Calculated properties

Compound	System	Theory	Remark	Result
gaseous GeCl3(NHtBu)	name: (tert-butylamino)trichlorogermane	r2SCAN-D4//ωB97X-D3(BJ)	not checked against measurements	ionization energy without geometry relaxation 9.09 eV; electron affinity (adiabatic) 1.52 eV; vertical detachment energy of the anion 3.05 eV
gaseous InMe2(O2CH)	name: (formato)dimethylindium	CCSD(T)//ωB97X-D3(BJ)	not checked against measurements	ionization energy without geometry relaxation 9.91 eV; adiabatic IE 8.89 eV; AEA with rearrangement upon electron attachment 0.37 eV; vertical detachment energy of the rearranged anion 1.84 eV
gaseous SnF2(OH)	name: difluoro(hydroxo)tin	ωB97M-V//ωB97X-D3(BJ)	not checked against measurements	ionization energy without geometry relaxation 10.43 eV; adiabatic IE 9.39 eV; VEA 3.01 eV; electron affinity (adiabatic) 3.75 eV; vertical detachment energy of the anion 4.28 eV
gaseous (CH2SiCl2)2	name: 1,1,3,3-tetrachloro-1,3-disilacyclobutane	PBE0-D3(BJ)//ωB97X-D3(BJ)	-	ionization energy without geometry relaxation 9.99 eV; adiabatic IE 9.56 eV
gaseous CrOF	name: fluorooxochromium	r2SCAN-D4//ωB97X-D3(BJ)	not checked against measurements	ionization energy without geometry relaxation 9.50 eV; adiabatic IE 9.37 eV; VEA 1.22 eV; electron affinity (adiabatic) 1.47 eV; vertical detachment energy of the anion 1.72 eV
gaseous BH2Et	name: ethylborane	ωB97M-V//ωB97X-D3(BJ)	-	ionization energy without geometry relaxation 11.31 eV; adiabatic IE 10.13 eV
gaseous BCl(OiPr)	name: chloro(isopropoxo)boron	r2SCAN-D4//ωB97X-D3(BJ)	not checked against measurements	ionization energy without geometry relaxation 8.22 eV; adiabatic IE 6.40 eV; VEA 0.19 eV; adiabatic electron affinity (anion is a weakly bound complex of fragments) 0.83 eV; VDE of the anion (dissociated into weakly bound fragments) 3.99 eV
gaseous RuF4	name: ruthenium tetrafluoride	ωB97M-V//ωB97X-D3(BJ)	not checked against measurements	ionization energy without geometry relaxation 12.79 eV; VEA 4.15 eV; electron affinity (adiabatic) 4.58 eV; vertical detachment energy of the anion 4.74 eV
gaseous CFClBr	name: bromochlorofluoromethyl radical	r2SCAN-D4//ωB97X-D3(BJ)	not checked against measurements	ionization energy without geometry relaxation 8.99 eV; VEA 0.57 eV; electron affinity (adiabatic) 2.12 eV; vertical detachment energy of the anion 3.22 eV
gaseous PO2	name: phosphorus dioxide	ωB97M-V//ωB97X-D3(BJ)	not checked against measurements	ionization energy without geometry relaxation 11.66 eV; adiabatic IE 10.80 eV; VEA 3.09 eV; electron affinity (adiabatic) 3.43 eV; vertical detachment energy of the anion 3.68 eV
gaseous ZrCl2	name: zirconium dichloride	PBE0-D3(BJ)//ωB97X-D3(BJ)	not a one-electron transition, so may not be a spectrum's first strong band	ionization energy without geometry relaxation 7.54 eV
gaseous C3F6	name: hexafluoropropene	CCSD(T)//ωB97X-D3(BJ)	-	ionization energy without geometry relaxation 11.19 eV; adiabatic IE 10.56 eV; electron affinity (adiabatic) 0.22 eV